First-principles data

| crystal | symmetry | case | method | remark | result |
|---|---|---|---|---|---|
| Lu2NiO6Rh | P21/c, monoclinic | - | r2SCAN+U | - | formation energy -2.52 eV atom⁻¹ |
| NaPZn | P4/nmm, tetragonal | - | DFT (r2SCAN) | - | formation energy -0.53 eV atom⁻¹ |
| AlHf2Nb | Fm-3m, cubic | (110) surface | DFT (r2SCAN) | - | surface energy per unit area 1.97 J/m^2 |
| Ba2CuF14Mn2 | C2/c, monoclinic | - | r2SCAN+U | - | formation energy -3.01 eV atom⁻¹ |
| C40 vanadium disilicide | - | - | r2SCAN+rVV10 | the magnetic order is undecided | net spin moment 0.06 μB/atom |
| Ba2FN | R-3m, rhombohedral | - | r2SCANh | - | V/N 22.9 A^3/atom |
| CuSbSe | Pnma, orthorhombic | - | vdW-DF-cx | - | net spin moment 0.00 μB/atom |
| Os2ScSi2 | I4/mmm, tetragonal | - | DFT (r2SCAN) | - | V/N 15.9 A^3/atom |
| CoCr3Mg2S8 | R-3m, rhombohedral | - | r2SCAN+DMFT at 600 K | - | smaller of the magnetic-ion shares of the valence and conduction band edge states in DMFT, taken as 0 when no gap exists or a wide band sets it 25 % |
| Mn3Pd7 | I4/mmm, tetragonal | - | DFT (r2SCAN) | - | computed E_g 0.00 eV |
| SiF4 | I-43m | - | hybrid DFT (HSE06) | - | computed smallest direct band-gap energy E_g,dir 10.96 eV |
| C2N2S2Se | Pnma, orthorhombic | - | hybrid DFT (HSE06) | - | computed smallest direct band-gap energy E_g,dir 3.40 eV |
| Cd3SiO5 | P4/nmm | (110) surface | DFT (r2SCAN) | - | surface energy per unit area 1.11 J/m^2 |
| GeP4SiZn2 | I-4, tetragonal | - | the RPA on the bulk modulus (on r2SCAN's orbitals) | - | random phase approximation (RPA) bulk modulus B 89.6 GPa |
| Fe3Rh | P-6m2, hexagonal | (0001) surface | DFT (r2SCAN) | - | surface energy per unit area 2.08 J/m^2 |
| AgHg2GaS4 | I-42m | (001) surface | DFT (r2SCAN) | - | surface energy per unit area 0.18 J/m^2 |